Calculated properties

formula & symmetry & system & functional & remark & result & experimental value \\
\hline
ordered In$_{0.25}$Ga$_{0.25}$Al$_{0.5}$N & R$\bar{3}$m & (0001) plane strained biaxially by -1% & r2SCAN & - & lattice strain perpendicular to the (0001) planes 0.308 % & - \\
La$_{2}$NiZn & Amm2 & P = 4.5 GPa & rVV10 & - & average DOS within approximately ±0.2 eV of the Fermi level 1.019 states/eV per atom; average Fermi velocity 2.647 10⁵ m/s & - \\
K$_{2}$NbAsO$_{6}$ & Fm$\bar{3}$m & - & DSH & - & calculated direct band gap 4.364 eV & - \\
TaW$_{4}$Mo & P$\bar{3}$m1 & - & BLYP & - & average DOS within approximately ±0.2 eV of the Fermi level 0.427 states/eV per atom & - \\
SnCl2 & C2/m & -1.2% biaxial strain in the (100) plane & r2SCAN+rVV10 & - & lattice constant a 12.54 Å; length of lattice vector b 4.117 Å; unit-cell edge length c 9.405 Å; calculated density 3.893 g cm⁻³; mean nearest-neighbour (NN) spacing 2.733 Å; minimum first-shell distance around Cl 2.632 Å & unstrained SnCl2 (Pnma): density = 3.95 g/cm³ (given as specific gravity) \\
ordered Cd$_{0.8}$Hg$_{0.2}$Se$_{0.2}$Te$_{0.8}$ & I$\bar{4}$m2 & - & HISS & - & electron effective mass 0.09 m_e & - \\
BAlN2 & R3m & - & PET-OMAD-S (machine-learned potential) & - & c$_{44}$ 116.7 GPa; ν (Hill average) 0.252; Vickers hardness predicted by an empirical model 22.71 GPa; v$_{L}$ (polycrystal) 11.64 km s⁻¹; v$_{t}$ (polycrystal) 6.701 km s⁻¹; Θ$_{D}$ (elastic) 1101 K & - \\
Lu2WO6 & I-42m & - & TASK & doubtful & m$_{h}$* (harmonic average over directions) 2.053 m_e & - \\
Ru$_{2}$Cu & P6$_{3}$/mmc & - & HSE06 & - & atomic volume 13.2 Å³ per atom & - \\
two-layer pseudowollastonite (calcium metasilicate) & C2/c & - & HSE06 & - & calculated direct band gap 6.603 eV & - \\
BiScS$_{3}$ & P2$_{1}$/m & - & r2SCAN & - & average Sc-site bond length (6 nearest neighbors) 2.599 Å & - \\
ordered SrSn$_{0.25}$Si$_{0.5}$Ge$_{0.25}$O$_{3}$ & P1 & - & r2SCAN & - & m$_{h}$* (harmonic average over directions) 3.297 m_e; highest zone-center phonon frequency of the computed cell 1006 cm⁻¹; mixing energy relative to Sr$_{2}$SiGeO$_{6}$ and Sr$_{2}$SnSiO$_{6}$ in the P21 structure 3.105 meV atom⁻¹ & - \\
ordered Cd$_{0.875}$Hg$_{0.125}$S & P3m1 & - & PBEsol & - & c$_{13}$ 44.89 GPa; c$_{33}$ 94.47 GPa; c$_{44}$ 14.80 GPa; ν (Hill average) 0.372; v$_{L}$ (polycrystal) 4.014 km s⁻¹; v$_{t}$ (polycrystal) 1.813 km s⁻¹ & - \\
Sc$_{2}$CF$_{2}$ & P$\bar{3}$m1 & - & HSE06 & - & atomic volume 13.2 Å³ per atom & - \\
Pt$_{7}$Al & Fm$\bar{3}$m & at the lattice parameters of Ir$_{7}$Al & HSE06 & - & calculated band gap E$_{g}$ 0.00 eV & - \\
YPd2Al & P63/mmc & at 9 GPa & CHGNet 0.3.0 (machine-learned potential) & - & minimum optical phonon frequency ω$_{min}$ at the Γ point (imaginary modes negative) 62.81 cm⁻¹ & - \\
Ba2Bi2O2Se3 & C2/m & - & PBEsol & - & static relative permittivity 35.7 & - \\
Ti$_{2}$MoB$_{2}$ & P4/mbm & - & PET-MAD-S 1.6 (machine-learned potential) & - & Hill shear modulus 140.6 GPa; VRH Young's modulus 338.7 GPa; c$_{11}$ 396.5 GPa; c$_{12}$ 107.3 GPa; c$_{13}$ 88.42 GPa; c$_{33}$ 361.4 GPa & - \\
ScTiW$_{4}$ & F$\bar{4}$3m & - & r2SCAN+rVV10 & - & formation energy 0.08 eV per atom & - \\
Al$_{4}$NAs$_{3}$ & Amm2 & (001) plane strained biaxially by +1.5% & GFN1-xTB (tight binding) & doubtful: it relaxed to a cell whose proportions differ from the given one's by over 8% & atomic volume 18.3 Å³ per atom & - \\
ordered GaInTe$_{0.5}$S$_{1.5}$Se & P1 & - & revTPSS & - & calculated direct band gap 1.347 eV & - \\
TaZr$_{2}$ & I4/mmm & - & HSE06 & - & calculated band gap E$_{g}$ 0.00 eV & - \\
3R beta-CuCNS & R3m & - & PBEsol & - & formation energy 0.16 eV per atom & - \\
GeO & Pca21 & - & LDA & - & atomic volume 14.6 Å³ per atom & - \\